Computed values

According to HSE06 with spin–orbit coupling, electron transport in AlB<sub>2</sub>GaO<sub>6</sub> in R-3, no. 148 has a Seebeck coefficient (1e+18 cm⁻³ doping, 300 K) of -530 μV/K, a Seebeck coefficient (1e+19 cm⁻³ doping, 300 K) of -333 μV/K, a Seebeck coefficient (1e+20 cm⁻³ doping, 300 K) of -148 μV/K and a Seebeck coefficient (1e+21 cm⁻³ doping, 300 K) of -34 μV/K.
At the HSE06 with spin–orbit coupling level, electrons in Ag2P2O5F2 in C2/c shows a Seebeck coefficient (1e+18 cm⁻³ doping, 300 K) of -403 μV/K, a Seebeck coefficient (1e+19 cm⁻³ doping, 300 K) of -212 μV/K and a Seebeck coefficient (1e+20 cm⁻³ doping, 300 K) of -68 μV/K.
At the HSE06 with spin–orbit coupling level, holes in AsOF in Cc shows a Seebeck coefficient (1e+18 cm⁻³ doping, 300 K) of 660 μV/K, a Seebeck coefficient (1e+19 cm⁻³ doping, 300 K) of 462 μV/K, a Seebeck coefficient (1e+20 cm⁻³ doping, 300 K) of 264 μV/K and a Seebeck coefficient (1e+21 cm⁻³ doping, 300 K) of 83 μV/K.
According to HSE06 with spin–orbit coupling, electrons in Sr4OF6 in P42/nmc has a Seebeck coefficient (1e+18 cm⁻³ doping, 300 K) of -416 μV/K, a Seebeck coefficient (1e+19 cm⁻³ doping, 300 K) of -224 μV/K and a Seebeck coefficient (1e+20 cm⁻³ doping, 300 K) of -74 μV/K.
According to HSE06 with spin–orbit coupling, electron transport in stannite Cu<sub>2</sub>Se<sub>4</sub>SiZn has a Seebeck coefficient (1e+18 cm⁻³ doping, 300 K) of -253 μV/K, a Seebeck coefficient (1e+19 cm⁻³ doping, 300 K) of -95 μV/K and a Seebeck coefficient (1e+20 cm⁻³ doping, 300 K) of -45 μV/K.
According to HSE06 with spin–orbit coupling, electron transport in CaIr<sub>2</sub>P<sub>2</sub> in P3<sub>2</sub>21, no. 154 has a Seebeck coefficient (1e+18 cm⁻³ doping, 300 K) of -587 μV/K, a Seebeck coefficient (1e+19 cm⁻³ doping, 300 K) of -390 μV/K, a Seebeck coefficient (1e+20 cm⁻³ doping, 300 K) of -206 μV/K and a Seebeck coefficient (1e+21 cm⁻³ doping, 300 K) of -76 μV/K.
According to HSE06 with spin–orbit coupling, electron transport in F<sub>7</sub>HfY in P2<sub>1</sub>, no. 4 has a Seebeck coefficient (1e+18 cm⁻³ doping, 300 K) of -621 μV/K, a Seebeck coefficient (1e+19 cm⁻³ doping, 300 K) of -424 μV/K, a Seebeck coefficient (1e+20 cm⁻³ doping, 300 K) of -232 μV/K and a Seebeck coefficient (1e+21 cm⁻³ doping, 300 K) of -82 μV/K.
At the HSE06 with spin–orbit coupling level, electron transport in Ag<sub>3</sub>F<sub>7</sub>Ti in R3m, no. 160 shows a Seebeck coefficient (1e+18 cm⁻³ doping, 300 K) of -446 μV/K, a Seebeck coefficient (1e+19 cm⁻³ doping, 300 K) of -253 μV/K, a Seebeck coefficient (1e+20 cm⁻³ doping, 300 K) of -92 μV/K and a Seebeck coefficient (1e+21 cm⁻³ doping, 300 K) of -21 μV/K.
At the HSE06 with spin–orbit coupling level, holes in Cu2MgSiSe2S2 in C2 shows a Seebeck coefficient (1e+18 cm⁻³ doping, 300 K) of 556 μV/K, a Seebeck coefficient (1e+19 cm⁻³ doping, 300 K) of 362 μV/K, a Seebeck coefficient (1e+20 cm⁻³ doping, 300 K) of 191 μV/K and a Seebeck coefficient (1e+21 cm⁻³ doping, 300 K) of 93 μV/K.
At the r²SCAN with spin–orbit coupling level, free holes in GePtS in Pca2<sub>1</sub>, no. 29 (remark: The undoped crystal's own electrons and holes change the coefficient by 10 μV/K or more up to 10¹⁸ per cm³ at 900 K, and the second set's often at heavier doping and lower temperature too. Those values hang on the gap, and on giving electrons and holes the same relaxation time. r2SCAN usually makes a gap too narrow. HSE06 gives these bands a gap of 1.39 eV) shows a Seebeck coefficient (1e+18 cm⁻³ doping, 300 K) of 549 μV/K, a Seebeck coefficient (1e+19 cm⁻³ doping, 300 K) of 356 μV/K, a Seebeck coefficient (1e+20 cm⁻³ doping, 300 K) of 189 μV/K and a Seebeck coefficient (1e+21 cm⁻³ doping, 300 K) of 66 μV/K.
According to HSE06 with spin–orbit coupling, electron transport in HgMoO<sub>4</sub> in C2/c, no. 15 has a Seebeck coefficient (1e+18 cm⁻³ doping, 300 K) of -595 μV/K, a Seebeck coefficient (1e+19 cm⁻³ doping, 300 K) of -398 μV/K, a Seebeck coefficient (1e+20 cm⁻³ doping, 300 K) of -214 μV/K and a Seebeck coefficient (1e+21 cm⁻³ doping, 300 K) of -99 μV/K.
At the HSE06 with spin–orbit coupling level, electron transport in CaMg<sub>2</sub>N<sub>4</sub>W in Pmn2<sub>1</sub>, no. 31 shows a Seebeck coefficient (1e+18 cm⁻³ doping, 300 K) of -530 μV/K, a Seebeck coefficient (1e+19 cm⁻³ doping, 300 K) of -332 μV/K, a Seebeck coefficient (1e+20 cm⁻³ doping, 300 K) of -141 μV/K and a Seebeck coefficient (1e+21 cm⁻³ doping, 300 K) of -59 μV/K.
At the HSE06 with spin–orbit coupling level, electron transport in Ag<sub>2</sub>BaGeSe<sub>4</sub> in I222, no. 23 shows a Seebeck coefficient (1e+18 cm⁻³ doping, 300 K) of -398 μV/K, a Seebeck coefficient (1e+19 cm⁻³ doping, 300 K) of -212 μV/K and a Seebeck coefficient (1e+20 cm⁻³ doping, 300 K) of -76 μV/K.
At the HSE06 with spin–orbit coupling level, electrons in Sr3MgTa2O9 in P-3m1 shows a Seebeck coefficient (1e+18 cm⁻³ doping, 300 K) of -445 μV/K, a Seebeck coefficient (1e+19 cm⁻³ doping, 300 K) of -253 μV/K, a Seebeck coefficient (1e+20 cm⁻³ doping, 300 K) of -106 μV/K and a Seebeck coefficient (1e+21 cm⁻³ doping, 300 K) of -54 μV/K.
According to HSE06 with spin–orbit coupling, electron transport in La<sub>3</sub>S<sub>6</sub>Sb in Cmc2<sub>1</sub>, no. 36 has a Seebeck coefficient (1e+18 cm⁻³ doping, 300 K) of -581 μV/K, a Seebeck coefficient (1e+19 cm⁻³ doping, 300 K) of -384 μV/K, a Seebeck coefficient (1e+20 cm⁻³ doping, 300 K) of -195 μV/K and a Seebeck coefficient (1e+21 cm⁻³ doping, 300 K) of -50 μV/K.
According to HSE06 with spin–orbit coupling, free holes in monoclinic LaO<sub>4</sub>V has a Seebeck coefficient (1e+18 cm⁻³ doping, 300 K) of 658 μV/K, a Seebeck coefficient (1e+19 cm⁻³ doping, 300 K) of 461 μV/K, a Seebeck coefficient (1e+20 cm⁻³ doping, 300 K) of 269 μV/K and a Seebeck coefficient (1e+21 cm⁻³ doping, 300 K) of 112 μV/K.